tetragonal cesium palladium hydride (Cs2PdH4) in P42/mnm, #136, (100) surface, 12.2 Å thick layer by DFT-PBEsol -> E_vac − E_VBM 4.21 eV
Cu3Au-type Pt3Ti, point defect Re(Pt), sublattice concentration 1/24 by hybrid DFT (HSE06) -> density of electronic states g(E) within roughly 0.4 eV on either side of the Fermi level 0.284 states/eV per atom
orthorhombic zirconium tungsten nitride (Zr3WN6) in Cmc21, #36 by DFT-PBEsol -> a 8.530 Å, b lattice parameter 10.83 Å, cell parameter along the c axis 5.293 Å
rhombohedral Rh (rhodium) in R-3m, #166, (0001) surface, 13.1 Å thick layer by DFT (r2SCAN) -> surface formation energy 2.15 J/m²
Ag2BiSbSe4 in Imma, (110) surface, 11.4 Å film by hybrid DFT (HSE06) -> mean distance to the closest neighbouring atom 2.660 Å, slab thickness d between the centres of the outermost atoms 10.24 Å, minimum atomic pair distance r_min 2.594 Å
tetragonal intermetallic W5Ir4Ni(110) surface in P4/mmm, #123, 5.8 Å thick layer by DFT-PBEsol -> density of electronic states g(E) within roughly 0.2 eV on either side of the Fermi level 0.934 states/eV per atom
tetragonal intermetallic Y6Au4AlGa in I4/mmm, #139 by vdW-DF (remark: doubtful: it includes the strain energy of another functional's geometry) -> energy relative to the composition-weighted average of Y3Au2Al and Y3Au2Ga in their P4/mmm forms 2.689 meV atom⁻¹
tetragonal intermetallic Lu2Au2In(100) surface in P4/mbm, #127, 11.6 Å thick layer by DFT (r2SCAN) -> work function Φ 3.67 eV